{"compound": "ZrCl4 on AlN(0001) where there are three F to every four outermost Al atoms", "system": "molecular adsorbate, areal density 1.00 nm⁻²", "method": "r²SCAN+rVV10", "remark": "the slab has an unscreened polarization field; a bond of the surface opens", "total Bader charge summed over the adsorbate atoms, net of nuclear charge [e]": 0.02, "E_vac(after adsorption) − E_vac(before adsorption) [eV]": 0.55}
{"compound": "amorphous gallium zinc oxide with an atomic Ga:Zn ratio of 5:1", "system": "Ga atom (bonded to 5 O; 2.77 Å from the defect) at an O vacancy (charge 0; the missing O was bonded to 3 Ga; nearest metals Ga at 1.5 Å, Ga at 1.6 Å, Ga at 2.8 Å, Ga at 3.1 Å and Ga at 3.7 Å)", "method": "DFT-r2SCAN", "remark": "such values missed their lab check; a learned potential made the glass", "⁷¹Ga quadrupolar coupling constant C_Q [MHz]": -32.1, "electric field gradient asymmetry parameter": 0.84}